Calculations on Cu2O, doped with 10^15 cm⁻³ Na, grown at 600 °C with anion share 1 with VASP (PBEsol with hybrid band edges) yield an acceptor ionization energy of 0.145 eV and a log₁₀ of the charge carried by compensating defects in e per cm³ of 18.15.
With HSE (33% exact exchange), we obtain for a cubic GaN crystal with 10^15.5 magnesium atoms per cubic centimeter, grown at 850 °C and anion share 1 in a hydrogen ambient of 10^0 bar and subsequently heat-treated at 850 °C (remark: hydrogen from H2 or its compound with the anion, whichever gives it the lower chemical potential) an acceptor ionization energy of 0.351 eV.
With VASP (PBEsol with hybrid band edges), we obtain for a solid solution of 2 mol% GaN in AlN, Mg-doped at a level of 10^16.7 cm⁻³, grown under hydrogen (10^0 bar, 1275 °C, anion share 1) and thermally annealed at 1275 °C (remark: hydrogen from H2 or its compound with the anion, whichever gives it the lower chemical potential) an acceptor ionization energy of 1.20 eV.
With our DFT code (r2SCAN), we obtain for GaAs–AlAs alloy (38% AlAs) doped with Be to 10^20.5 cm⁻³ and grown at 900 °C at anion share 0.7 an acceptor ionization energy of 0.0345 eV.